harmonic transition-state theory on RPBE//rev-vdW-DF2 run on the reaction OSiO* → SiO* + O* on Co/Si-terminated CoSi(100) finished: lg(k_fwd/s⁻¹) at 200 °C = 2.9, lg(k_fwd/s⁻¹) at 300 °C = 4.6, lg(k_fwd/s⁻¹) at 400 °C = 5.9, log10 of the reverse reaction rate per site in s⁻¹ at unit coverages and 300 °C = 10.1
harmonic transition-state theory on RPBE//rev-vdW-DF2 run on the reaction Ru(CO)4* → Ru(CO)3* + CO* on Al-terminated RuAl(100) (remark: it probably has a faster way to split) finished: lg(k_fwd/s⁻¹) at 200 °C = 12.2, lg(k_fwd/s⁻¹) at 300 °C = 12.2, lg(k_fwd/s⁻¹) at 400 °C = 12.3, log10 of the reverse reaction rate per site in s⁻¹ at unit coverages and 300 °C = 4.6, log10 of the reactive sticking probability at 300 °C = 0.0
harmonic transition-state theory on optB88-vdW//rev-vdW-DF2 run on reaction SiN(CH3)2* → N(CH3)2* + Si* on Si-terminated ZrSi2(021) (axes c < a < b) (remark: the same calculation in rev-vdW-DF2 missed its lab check on barriers) finished: lg(k_fwd/s⁻¹) at 200 °C = 1.7, lg(k_fwd/s⁻¹) at 300 °C = 3.4, lg(k_fwd/s⁻¹) at 400 °C = 4.6, log10 of the reverse reaction rate per site in s⁻¹ at unit coverages and 300 °C = 1.2
harmonic transition-state theory on optB88-vdW//rev-vdW-DF2 run on the reaction C2H5* → C2H4* + H* on Ni/Si-terminated NiSi(010) (axes b < a < c) (remark: the same calculation in rev-vdW-DF2 missed its lab check on barriers) finished: lg(k_fwd/s⁻¹) at 200 °C = -1.1, lg(k_fwd/s⁻¹) at 300 °C = 1.3, lg(k_fwd/s⁻¹) at 400 °C = 2.9, log10 of the reverse reaction rate per site in s⁻¹ at unit coverages and 300 °C = -1.9
harmonic transition-state theory on rev-vdW-DF2 run on the reaction C2H6* → 2 CH3* on Ru(10-11) (remark: this method missed its lab check on barriers; only an estimate, as no saddle converged) finished: lg(k_fwd/s⁻¹) at 200 °C = -3.7, lg(k_fwd/s⁻¹) at 300 °C = -0.8, lg(k_fwd/s⁻¹) at 400 °C = 1.3, log10 of the reverse reaction rate per site in s⁻¹ at unit coverages and 300 °C = -7.5, log10 of the reactive sticking probability at 300 °C = -12.3
harmonic transition-state theory on rev-vdW-DF2 run on cleavage of hydrogen from surface-bound SiHBr2, with SiBr2 and H both staying adsorbed, on tetragonal MoSi2(112) terminated by silicon (remark: this method missed its lab check on barriers) finished: lg(k_fwd/s⁻¹) at 200 °C = 6.8, lg(k_fwd/s⁻¹) at 300 °C = 7.8, lg(k_fwd/s⁻¹) at 400 °C = 8.5, log10 of the reverse reaction rate per site in s⁻¹ at unit coverages and 300 °C = 5.2
harmonic transition-state theory on rev-vdW-DF2 run on elementary step CH3CH2CHC* + * → CH3CHCHC* + H* on NbSi2(10-12) with Si termination (remark: this method missed its lab check on barriers) finished: lg(k_fwd/s⁻¹) at 200 °C = 3.4, lg(k_fwd/s⁻¹) at 300 °C = 5.0, lg(k_fwd/s⁻¹) at 400 °C = 6.2, log10 of the reverse reaction rate per site in s⁻¹ at unit coverages and 300 °C = 3.1
harmonic transition-state theory on optB88-vdW//rev-vdW-DF2 run on the reaction CH3N(C)CH2CH2N(C)CH2* → CH3N(C)CH2CH2NC* + CH2* on Al/Co-terminated CoAl(110) (remark: the same calculation in rev-vdW-DF2 missed its lab check on barriers) finished: lg(k_fwd/s⁻¹) at 200 °C = 5.0, lg(k_fwd/s⁻¹) at 300 °C = 6.4, lg(k_fwd/s⁻¹) at 400 °C = 7.4, log10 of the reverse reaction rate per site in s⁻¹ at unit coverages and 300 °C = 0.0